We ran DFT (PBE) on Co3NiB2 (Fmm2) (+1.5% uniaxial strain along [010]) and found that its net magnetic moment μ is 0.46 Bohr magnetons per atom. When monoclinic F5 K1 Rb1 V1 (No. 12) is calculated with DFT (r2SCAN), the net magnetic moment μ is 0.00 Bohr magnetons per atom. When Ba2NiMoSe6 (Fm-3m) (at 3 GPa) is calculated with DFT (PBEsol) (remark: doubtful), the net magnetic moment μ is 0.13 Bohr magnetons per atom. When GdCrGe3 (P63/mmc) is calculated with DFT (PBEsol), the net magnetic moment μ is 1.65 Bohr magnetons per atom. When tetragonal Cr1 Nb1 O4 (No. 119) is calculated with HSEsol, the net magnetic moment μ is 0.50 Bohr magnetons per atom. When orthorhombic Co1 Mn1 Ni1 Pt1 (No. 47) ((001)-plane biaxial strain: +3%) is calculated with vdW-DF2, the net magnetic moment μ is 1.61 Bohr magnetons per atom. We ran LAK on hexagonal Re1 S2 Se2 Ta1 (No. 187) and found that its net magnetic moment μ is 0.12 Bohr magnetons per atom. When monoclinic Cd1 Mn2 O3 (No. 12) (antiferromagnetic order between adjacent (010) planes) is calculated with rSCAN, the net magnetic moment μ is 0.00 Bohr magnetons per atom.